DFT results

Q: What does DFT (PBEsol) give for Co2 In2 Ni1 in R3m, rhombohedral?
A: The net spin moment is 0.55 μB per atom.

Q: What does r2SCAN meta-GGA give for La4 O4 S1 Te1 in Cmmm, orthorhombic (+1.6% biaxial strain in the (100) plane)?
A: The elastic strain energy is 4.806 meV per atom and the average in-plane normal stress (+ tensile, − compressive) is 2.212 GPa.

Task: estimate the DFT (PBEsol) result for O8 Sc4 Ti1 in C2/m, monoclinic (remark: without LO-TO splitting).
Answer: highest-frequency Γ mode without LO–TO splitting 701 1/cm

Task: estimate the PET-OMAD-S (machine-learned potential) result for Al5 As3 N2 in Cm, monoclinic.
Answer: bulk modulus K 98 GPa